DFT results

the gas-phase reaction COF2 → CF2 + O was studied in a collision-limit estimate on PBE0-D3(BJ) (remark: not checked against measurements), where its log10 of an upper bound on the high-pressure rate constant in s⁻¹ at 200 °C equals -56.7, its log10 of an upper bound on the high-pressure rate constant in s⁻¹ at 300 °C equals -43.7 and its log10 of an upper bound on the high-pressure rate constant in s⁻¹ at 400 °C equals -34.6.

the gas-phase reaction ZrHCl3 → ZrHCl2 + Cl was studied in a collision-limit estimate on ωB97M(2)//PBE0-D3(BJ) (remark: not checked against measurements), where its log10 of an upper bound on the high-pressure rate constant in s⁻¹ at 200 °C equals -37.1, its log10 of an upper bound on the high-pressure rate constant in s⁻¹ at 300 °C equals -27.6 and its log10 of an upper bound on the high-pressure rate constant in s⁻¹ at 400 °C equals -21.0.

the gas-phase reaction Cd(NMe2) → Cd + NMe2 was studied in a collision-limit estimate on ωB97M-V//PBE0-D3(BJ) (remark: not checked against measurements; at the collision or kT/h limit), where its log10 of an upper bound on the high-pressure rate constant in s⁻¹ at 200 °C equals 13.0 and its log10 of an upper bound on the high-pressure rate constant in s⁻¹ at 300 °C equals 13.1.

Within a collision-limit estimate on ωB97M(2)//PBE0-D3(BJ), the gas-phase reaction CuI2 → CuI + I (remark: not checked against measurements; spin-orbit coupling is treated only roughly) is found to have a log10 of an upper bound on the high-pressure rate constant in s⁻¹ at 200 °C of -1.9, a log10 of an upper bound on the high-pressure rate constant in s⁻¹ at 300 °C of 1.2 and a log10 of an upper bound on the high-pressure rate constant in s⁻¹ at 400 °C of 3.5.

Within a collision-limit estimate on PBE0-D3(BJ), the gas-phase reaction Pt(MeCp)2 → Pt(MeCp) + MeCp (remark: not checked against measurements) is found to have a log10 of an upper bound on the high-pressure rate constant in s⁻¹ at 200 °C of -13.6, a log10 of an upper bound on the high-pressure rate constant in s⁻¹ at 300 °C of -7.5 and a log10 of an upper bound on the high-pressure rate constant in s⁻¹ at 400 °C of -3.2.

Within a collision-limit estimate on r2SCAN-D4//PBE0-D3(BJ), the gas-phase reaction GeMe3(NMe2) → GeMe2(NMe2) + Me (remark: not checked against measurements) is found to have a log10 of an upper bound on the high-pressure rate constant in s⁻¹ at 200 °C of -13.6, a log10 of an upper bound on the high-pressure rate constant in s⁻¹ at 300 °C of -8.0 and a log10 of an upper bound on the high-pressure rate constant in s⁻¹ at 400 °C of -4.1.

the gas-phase reaction ZnMe(CH2SiMe3) → ZnMe + CH2SiMe3 was studied in a collision-limit estimate on ωB97M(2)//PBE0-D3(BJ) (remark: not checked against measurements), where its log10 of an upper bound on the high-pressure rate constant in s⁻¹ at 200 °C equals -16.5, its log10 of an upper bound on the high-pressure rate constant in s⁻¹ at 300 °C equals -10.3 and its log10 of an upper bound on the high-pressure rate constant in s⁻¹ at 400 °C equals -5.9.

the gas-phase reaction PtF3 → PtF2 + F was studied in a collision-limit estimate on ωB97M(2)//PBE0-D3(BJ) (remark: not checked against measurements; spin-orbit coupling is treated only roughly), where its log10 of an upper bound on the high-pressure rate constant in s⁻¹ at 200 °C equals -9.4, its log10 of an upper bound on the high-pressure rate constant in s⁻¹ at 300 °C equals -5.1 and its log10 of an upper bound on the high-pressure rate constant in s⁻¹ at 400 °C equals -2.0.